First-principles data

| Formula | Space group | Method | Remark | Alloy formation enthalpy from the P-31m parent compounds TiMn2O6 and TiCr2O6 [meV per atom] |
|---|---|---|---|---|
| TiMnCrO6 | P312 | MS2 | not the ground state; doubtful: it includes the strain energy of another functional's geometry | 9.672 |